DFT results

When BaSr3Zr2S4Te4 [Amm2] is calculated with BLYP (remark: doubtful: it includes the strain energy of another functional's geometry), the ΔH<sub>mix</sub> relative to Ba<sub>2</sub>ZrS<sub>2</sub>Te<sub>2</sub> (I4/mmm) and Sr<sub>2</sub>ZrS<sub>2</sub>Te<sub>2</sub> (I4/mmm) is 3.333 meV per atom.